CF3C(O)2CHC(CF3)O* dissociation to CF3C(O)2CC(CF3)O* + H* at the (100) surface of iridium / harmonic transition-state theory on RPBE//rev-vdW-DF2 / log10 kf(200 °C) in s⁻¹ 8.1 / log10 kf(300 °C) in s⁻¹ 8.9 / log10 kf(400 °C) in s⁻¹ 9.6 / common logarithm of the rate constant of the back reaction in s⁻¹ per site, at 300 °C and unit coverages 6.2
TS2 (In–N bond cleavage, InN model cluster In(NH2)2(NH3)-NHIn(NH2)2(NH3), aqueous HF + H3O⁺ etchant), 3 further explicit waters, etchant at 1 mol/L, its parts already together, a path on which the metal first binds the new group; at this point: In-N breaks / B3LYP-D4/C-PCM / length of the In–N bond to the leaving group 3.305 Å / imaginary-mode frequency νi (magnitude) 116 cm⁻¹
wurtzite gallium mononitride (P6_3mc), Fe_Ga-Mg_Ga associate, charge -1, Cs symmetry, local vibrational mode: the 2nd highest of 3, in a phonon gap / RPBE at r2SCAN's lattice (remark: its lab check passed, but had no case like this) / ω_harm 362 cm⁻¹
monoclinic HfO2(001) slab supported on non-crystalline SiO2, Hf atom (bonded to 6 O at 1.91 to 2.20 Å; 6.0 Å from the defect's centre; 1.7 Å into the monoclinic HfO2 from the interface) at interstitial H (charge -1; 4.2 Å into the monoclinic HfO2 from the interface) in a stack / HSE06 ΔSCF (remark: atoms' shifts narrowly missed their lab check; one small model of the interface; the frozen core made Hf's shifts 21% too large in test molecules) / Hf 4f XPS peak shift on the binding-energy scale, measured from the mean position inside the defect-free monoclinic-phase HfO2 -0.50 eV